{"compound": "SnSi5C3Ge3", "space_group": "Pmm2", "system": "P substituting for C (site 1 of 3), 1 in 12", "method": "DFT-HSE06", "remark": "doubtful: it includes the strain energy of another functional's geometry", "substitution energy [eV]": -0.82}
{"compound": "Sr4IrPt3Si4", "space_group": "I-42m", "method": "PET-MAD-S 1.6 (machine-learned potential)", "formation energy [eV/atom]": -0.78}
{"compound": "V3Ti2Si4", "space_group": "P21/c", "method": "DFT (LDA)", "density of states within about 0.4 eV of the Fermi level [states/eV per atom]": 0.555}
{"compound": "CrInScF6", "space_group": "C2", "system": "(1 0 0)-oriented surface, t_film = 11.6 Å", "method": "r2SCAN+rVV10", "ionization energy [eV]": 5.19}